[ωB97X-D3(BJ)] intermediate of the gas-phase ligand exchange Hf(N(CH3)2)3Cp + AlH3 → HfH(N(CH3)2)3 + AlH2Cp, singlet, with both the old and the new bonds: Al-C internuclear distance for the bond formed in going from reactants to products = 2.15 Å, bond order (Mayer) of the Al–C bond formed on going from reactants to products = 0.68
[ωB97X-D3(BJ)] reactant complex of the gas-phase ligand exchange Rh(EtCp)(chd) + Al(CH3)3 → Rh(CH3)(chd) + Al(EtCp)(CH3)2, singlet; chd: 1,3-cyclohexadiene: Al-C internuclear distance for the bond formed in going from reactants to products = 2.98 Å, bond order (Mayer) of the Al–C bond formed on going from reactants to products = 0.13
[ωB97X-D3(BJ)] reactant complex (RC) for the ligand-exchange reaction AlH2(C2H5) + BH3 → AlH3 + BH2CH2CH3 in the gas phase, singlet: length of the Al–C bond that is cleaved in the reaction = 1.94 Å, Al-C Mayer bond order (bond broken by the reaction) = 1.08, length of the B–H bond that is cleaved in the reaction = 1.28 Å, B-H Mayer bond order (bond broken by the reaction) = 0.53, Al-H internuclear distance for the bond formed in going from reactants to products = 1.76 Å, bond order (Mayer) of the Al–H bond formed on going from reactants to products = 0.42
[ωB97X-D3(BJ)] gas-phase protolysis Al(CH3CH(CH3)O)(CH3)2 + CH3SH → Al(CH3CH(CH3)O)(CH3S)(CH3) + CH4: reacting Al-C bond length in reactant 1 = 1.95 Å, Al-C Mayer BO (reacting bond, reactant 1) = 1.08, Hirshfeld partial charge on the Al atom of the first reactant = 0.61 e, length of the reacting H–S bond in the second reactant = 1.34 Å, Mayer bond order in reactant 2 of the H–S bond involved in the reaction = 0.98
[ωB97X-D3(BJ)] intermediate of the gas-phase ligand exchange Sc(Me-amd)Cp2 + AlCl3 → Sc(Me-amd)CpCl + AlCpCl2, singlet, with both the old and the new bonds; Me-amd: N,N'-dimethylacetamidinate: Al-C internuclear distance for the bond formed in going from reactants to products = 2.03 Å, bond order (Mayer) of the Al–C bond formed on going from reactants to products = 0.98
[ωB97X-D3(BJ)] reactant complex of the gas-phase ligand exchange TiCpCl3 + AlCl3 → TiCl4 + AlCpCl2, singlet: Al-C internuclear distance for the bond formed in going from reactants to products = 3.69 Å, bond order (Mayer) of the Al–C bond formed on going from reactants to products = 0.00
[ωB97X-D3(BJ)] Al(C2H5)(NH2)2 + NH3 → Al(NH2)3 + C2H6 (gas-phase protonolysis): reacting Al-C bond length in reactant 1 = 1.95 Å, Al-C Mayer BO (reacting bond, reactant 1) = 1.04, Hirshfeld partial charge on the Al atom of the first reactant = 0.57 e, length of the reacting H–N bond in the second reactant = 1.01 Å, Mayer bond order in reactant 2 of the H–N bond involved in the reaction = 1.00
[ωB97X-D3(BJ)] Al(C2H5)3 + PH3 → Al(C2H5)2(PH2) + C2H6 (gas-phase protonolysis): reacting Al-C bond length in reactant 1 = 1.96 Å, Al-C Mayer BO (reacting bond, reactant 1) = 1.03, Hirshfeld partial charge on the Al atom of the first reactant = 0.57 e, length of the reacting H–P bond in the second reactant = 1.42 Å, Mayer bond order in reactant 2 of the H–P bond involved in the reaction = 0.98